DFT results

When Tl3TiOBr5 in P1 is calculated with r2SCAN+rVV10, the formation energy is -1.37 eV/atom. When AuPt2S2Cl2 in C2/m is calculated with r2SCAN+D4, the volumetric mass density is 7.56 g/cc. When LiPrTiO4 in P4/nmm is calculated with HSE06 (remark: 4f levels left out), the calculated VBM–CBM gap is 4.07 eV. When CoCs3Se3 in P-1 is calculated with r2SCAN+rVV10, the formation energy is -1.03 eV/atom.